DFT results

## ordered Si0.5Sn0.5 (P63mc), under 6 GPa
HSE06@PBE results
calculated minimum direct energy gap: 1.193 eV